[r²SCAN] Cu2GeS2Se2Zn (Pmn2_1): density = 5.03 g/cc, signed distance to the hull of all other phases (positive above) = 7 meV/atom, E_coh = 3.50 eV/atom
[r²SCAN] rock-salt MgS (Fm-3m): density = 2.66 g/cc, signed distance to the hull of all other phases (positive above) = -842 meV/atom, E_coh = 4.01 eV/atom; vs lab value: density = 2.68 g/cm³ (pycnometry), cohesive energy = 185 kcal/mol (six-coordinate structure)
[r²SCAN] Mo2Si (I4/mcm): density = 8.44 g/cc, signed distance to the hull of all other phases (positive above) = 61 meV/atom, E_coh = 5.62 eV/atom, total DOS at the Fermi energy = 0.72 per eV per atom
[r²SCAN+rVV10] Al2O7Si2 (C2/c): density = 3.22 g/cc, signed distance to the hull of all other phases (positive above) = 13 meV/atom, E_coh = 6.56 eV/atom; vs lab value: Al2O7Si2 (metakaolinite): density = 2.6 g/cm³ (298 K)
[r²SCAN+U] Ti2VO5 (Cmcm): density = 4.06 g/cc, signed distance to the hull of all other phases (positive above) = 32 meV/atom, total DOS at the Fermi energy = 0.21 per eV per atom
[r²SCAN] Ba3Cl2O5Sc2 (I4/mmm): density = 4.96 g/cc, signed distance to the hull of all other phases (positive above) = -16 meV/atom, E_coh = 5.95 eV/atom
[r²SCAN] FeLiP (P4/nmm), non-spin-polarized: density = 3.96 g/cc, E_coh = 3.75 eV/atom, total DOS at the Fermi energy = 0.454 per eV per atom
[r²SCAN+rVV10] As4Si2Sr3 (C2/c): density = 4.27 g/cc, signed distance to the hull of all other phases (positive above) = -55 meV/atom, E_coh = 4.09 eV/atom
[r²SCAN+rVV10] Heusler InPd2Y: density = 9.12 g/cc, E_coh = 4.84 eV/atom, total DOS at the Fermi energy = 0.474 per eV per atom
[r²SCAN] BPt2Y (P6_222): density = 12.49 g/cc, signed distance to the hull of all other phases (positive above) = -84 meV/atom, E_coh = 6.50 eV/atom, total DOS at the Fermi energy = 0.20 per eV per atom
[r²SCAN] SiTc2W (Fm-3m): density = 12.11 g/cc, signed distance to the hull of all other phases (positive above) = 1 meV/atom, E_coh = 6.61 eV/atom, total DOS at the Fermi energy = 0.28 per eV per atom
[GGA-PBEsol] MoSc2 (P4/nmm): density = 5.04 g/cc, signed distance to the hull of all other phases (positive above) = 26 meV/atom, total DOS at the Fermi energy = 1.33 per eV per atom